Simulation summary

Crystal & Symmetry & Case & Method & Remark & Result \\
\hline
tetragonal perovskite SRO & I4/mcm, No. 140 & Sc on the Ru site ($\mathrm{Sc_{Ru}}$), 1 in 8 & hybrid DFT (HSE06) & - & electronic DOS in a window of about ±0.4 eV centered on the Fermi energy 0.075 states/eV per atom; spin polarization near the Fermi level -99.60 %; net μ$_{spin}$ per cell 15 μB; max. atomic spin moment m$_s$ 1.617 μB \\
Nb3Ir & Pm-3n & Ga substituting for Ir, 25% Ga & DFT (r2SCAN) & - & electronic DOS in a window of about ±0.4 eV centered on the Fermi energy 0.819 states/eV per atom \\
Al$_3$Pd$_2$Ba & Cmcm, No. 63 & Ag on the Pd site ($\mathrm{Ag_{Pd}}$), 1 in 8 & optB88-vdW & - & electronic DOS in a window of about ±0.4 eV centered on the Fermi energy 0.442 states/eV per atom \\
PdYMg$_2$ & Cmcm, No. 63 & Au on the Pd site ($\mathrm{Au_{Pd}}$), 1 in 6 & DFT (r2SCAN) & - & electronic DOS in a window of about ±0.4 eV centered on the Fermi energy 0.529 states/eV per atom \\
Y3Mg2Ga & C2/m & - & DFT (LDA) & - & electronic DOS in a window of about ±0.4 eV centered on the Fermi energy 0.870 states/eV per atom \\
PdSc$_6$Si$_2$ & P31m, No. 157 & - & hybrid DFT (HSE06) & - & electronic DOS in a window of about ±0.4 eV centered on the Fermi energy 0.915 states/eV per atom \\
Rh$_4$MgSr$_2$Ge$_3$ & C222, No. 21 & - & DFT-PBEsol & - & electronic DOS in a window of about ±0.4 eV centered on the Fermi energy 0.428 states/eV per atom \\
Al$_3$Cu$_3$Pt & R3m, No. 160 & - & hybrid DFT (HSE06) & - & electronic DOS in a window of about ±0.4 eV centered on the Fermi energy 0.270 states/eV per atom \\
FeVMg$_6$O$_8$ & P4/mmm, No. 123 & - & TASK & - & electronic DOS in a window of about ±0.4 eV centered on the Fermi energy 0.215 states/eV per atom; spin polarization near the Fermi level -26.96 %; max. atomic spin moment m$_s$ 3.644 μB \\
Sc$_5$Se$_4$ & I4/m, No. 87 & neutral Sc monovacancy ($\mathrm{V_{Sc}}$) (5-fold site), 27-atom cell & HISS & - & electronic DOS in a window of about ±0.4 eV centered on the Fermi energy 0.603 states/eV per atom \\
Ag$_8$MgSr$_3$ & Cm, No. 8 & neutral Mg-on-Sr antisite defect ($\mathrm{Mg_{Sr}}$) (next to 12 Ag, 3 Mg and 1 Sr), 36-atom cell & DFT-PBEsol & - & electronic DOS in a window of about ±0.4 eV centered on the Fermi energy 0.475 states/eV per atom \\
CuSc$_3$Mg$_3$Ge$_2$ & P31m, No. 157 & Pb on the Ge site ($\mathrm{Pb_{Ge}}$), 1 in 6 & DFT (r2SCAN) & - & electronic DOS in a window of about ±0.4 eV centered on the Fermi energy 0.435 states/eV per atom \\
Ga$_3$CuAu$_4$La$_2$ & P-4m2, No. 115 & Pd on the Au site ($\mathrm{Pd_{Au}}$) (site 3 of 3), 12.5% Pd & hybrid DFT (HSE06) & - & electronic DOS in a window of about ±0.4 eV centered on the Fermi energy 0.480 states/eV per atom \\
Ga$_9$Pt$_2$Ca$_3$ & C2/m, No. 12 & - & r²SCAN+D3(BJ)+SOC & - & electronic DOS in a window of about ±0.4 eV centered on the Fermi energy 0.299 states/eV per atom \\
BiSn$_2$Pd$_9$ & P4/mmm, No. 123 & neutral Sn monovacancy ($\mathrm{V_{Sn}}$), 24-atom cell & DFT (r2SCAN) & - & electronic DOS in a window of about ±0.4 eV centered on the Fermi energy 0.565 states/eV per atom \\
Pd$_4$La$_3$Ge$_4$ & C2/m, No. 12 & Bi on the Ge site ($\mathrm{Bi_{Ge}}$) (5-fold site), 1 in 12 & SCAN+rVV10 & - & electronic DOS in a window of about ±0.4 eV centered on the Fermi energy 0.609 states/eV per atom \\
Pd$_2$Ge & I4/mmm, No. 139 & neutral Pd-on-Ge antisite defect ($\mathrm{Pd_{Ge}}$), 24-atom cell & DFT (LDA) & - & electronic DOS in a window of about ±0.4 eV centered on the Fermi energy 0.384 states/eV per atom \\
antiperovskite Co$_3$MgC & - & In on the Mg site ($\mathrm{In_{Mg}}$), 25% In & HISS & doubtful: the cells may be in different spin or electronic states, so their differences needn't come from the stated change & electronic DOS in a window of about ±0.4 eV centered on the Fermi energy 0.295 states/eV per atom; spin polarization near the Fermi level -59.69 %; net μ$_{spin}$ per cell 22.28 μB; max. atomic spin moment m$_s$ 1.900 μB \\
Ir$_2$Ru$_4$MoW & Amm2, No. 38 & neutral Mo-on-Ir antisite defect ($\mathrm{Mo_{Ir}}$), 32-atom cell & DFT-PBEsol & - & electronic DOS in a window of about ±0.4 eV centered on the Fermi energy 0.764 states/eV per atom \\
InCuGe$_2$O$_6$ & R3, No. 146 & - & LAK & - & electronic DOS in a window of about ±0.4 eV centered on the Fermi energy 0.663 states/eV per atom \\
LaScZn4 & F-43m & - & DFT (r2SCAN) & - & electronic DOS in a window of about ±0.4 eV centered on the Fermi energy 0.611 states/eV per atom \\
Zr3Pd12In & P4/mmm & Au substituting for Pd (site 3 of 5), 1 in 24 & r²SCAN+SOC & - & electronic DOS in a window of about ±0.4 eV centered on the Fermi energy 0.117 states/eV per atom \\
Si$_{55}$PC$_8$ & Cm, No. 8 & - & DFT (r2SCAN) & - & electronic DOS in a window of about ±0.4 eV centered on the Fermi energy 0.102 states/eV per atom \\
AuPt$_2$La$_2$ & P4/mbm, No. 127 & neutral La monovacancy ($\mathrm{V_{La}}$), 30-atom cell & DFT-PBEsol & - & electronic DOS in a window of about ±0.4 eV centered on the Fermi energy 0.506 states/eV per atom \\
Ca2Pt3InGa4 & C222 & - & optB88-vdW & - & electronic DOS in a window of about ±0.4 eV centered on the Fermi energy 0.451 states/eV per atom \\
Co$_4$RuNb & F-43m, No. 216 & Zr on the Nb site ($\mathrm{Zr_{Nb}}$), 1 in 4 & HISS & - & electronic DOS in a window of about ±0.4 eV centered on the Fermi energy 0.394 states/eV per atom; spin polarization near the Fermi level -12.28 %; net μ$_{spin}$ per cell 34.54 μB; max. atomic spin moment m$_s$ 2.144 μB \\
FePt2Ni & P4/mmm & Ge substituting for Fe, 1 in 8 & HSE03 & - & electronic DOS in a window of about ±0.4 eV centered on the Fermi energy 0.299 states/eV per atom; spin polarization near the Fermi level -31.26 %; net μ$_{spin}$ per cell 38.77 μB; max. atomic spin moment m$_s$ 3.716 μB \\
Ga$_2$In & Fd-3m, No. 227 & - & DFT-PBEsol & doubtful & electronic DOS in a window of about ±0.4 eV centered on the Fermi energy 0.472 states/eV per atom \\
RhNb$_3$ & P4/mmm, No. 123 & Ti on the Nb site ($\mathrm{Ti_{Nb}}$) (next to 8 Nb), 1 in 24 & DFT (r2SCAN) & - & electronic DOS in a window of about ±0.4 eV centered on the Fermi energy 0.877 states/eV per atom \\
MgMnSn & P4/nmm & Ca substituting for Mg, 1 in 8 & HSEsol & - & electronic DOS in a window of about ±0.4 eV centered on the Fermi energy 0.281 states/eV per atom; spin polarization near the Fermi level -19.08 %; net μ$_{spin}$ per cell 33.68 μB; max. atomic spin moment m$_s$ 4.362 μB \\
CuAu-type PtNi & - & Ag on the Ni site ($\mathrm{Ag_{Ni}}$), 6.25% Ag & DFT (r2SCAN) & - & electronic DOS in a window of about ±0.4 eV centered on the Fermi energy 1.001 states/eV per atom; spin polarization near the Fermi level -59.33 %; net μ$_{spin}$ per cell 19.89 μB; max. atomic spin moment m$_s$ 1.027 μB \\
In$_4$AgNi & P4/mmm, No. 123 & - & DFT-PBEsol & - & electronic DOS in a window of about ±0.4 eV centered on the Fermi energy 0.403 states/eV per atom \\